First-principles data

Compound  Case  Theory  Remark  C_Q(¹⁷O) [MHz]
am-InGaZnO4  O atom (bonded to 2 In and 1 Ga; 3.59 Å from the defect) at an O vacancy holding two H (charge +2; as one H on metal and a hydroxyl; the missing O was bonded to 3 In and 1 Zn; nearest metals In at 1.8 Å, Zn at 2.0 Å, In at 2.4 Å, In at 2.6 Å and Ga at 3.5 Å)  LAK on r2SCAN geometries  such values missed their lab check; a learned potential made the glass; includes a lasting rearrangement of the glass  5.45